Formula; Symmetry; Case; Theory; Remark; Result
LiGaO2; Fd-3m; -; MS2; doubtful: it includes the strain energy of another functional's geometry; energy relative to the R-3m order 2.443 meV/atom
Pb2AlNbO6; P4/mmm; -; SevenNet-l3i5 (machine-learned potential); -; "elastic constant C44 91.36 GPa; Poisson's ratio (Hill average) 0.268; longitudinal speed of sound in a polycrystal 5.891 km/s; transverse speed of sound in a polycrystal 3.316 km/s; elastic Debye temperature 470.9 K"
ordered Ga0.5Al0.5N; P3m1; biaxially strained by +1.5% in the (11-20) plane, cell otherwise fixed; PBE; without LO-TO splitting; top optical phonon 656 cm-1
ordered PbZr0.5Ti0.5O3; P4mm; -3% strain applied along the [110] axis; PBEsol0; -; computed smallest direct gap 4.277 eV